We ran DFT-r2SCAN on CsNaNbF6 (space group P-31c) and found that its electrons per atom (filled shells, Cs 5p) is 6.0, its band centre from the valence band top (filled shells, Cs 5p) is -9.15 eV, its electrons per atom (filled shells, Nb 4d) is 2.5, its band centre from the valence band top (filled shells, Nb 4d) is -5.71 eV, its electrons per atom (filled shells, F 2p) is 5.6 and its band centre from the valence band top (filled shells, F 2p) is -6.51 eV. We ran DFT-r2SCAN on Zr3Te (space group P21/m) and found that its electrons per atom (filled shells, Zr 4d) is 3.2, its band centre from the Fermi level (filled shells, Zr 4d) is -1.51 eV, its electrons per atom (filled shells, Te 5s) is 1.6, its band centre from the Fermi level (filled shells, Te 5s) is -12.89 eV, its electrons per atom (filled shells, Te 5p) is 4.3 and its band centre from the Fermi level (filled shells, Te 5p) is -4.81 eV.